Calculated properties

O vacancy with added F near the amorphous ZrO2/amorphous Al2O3 interface (0.9 Å into the a-Al2O3 from interface 1) was studied in TASK (remark: one site in one model; the same calculation in HSE06 missed its lab check), where its (+1/0) charge transition level above the a-ZrO2 VBM equals 4.37 eV.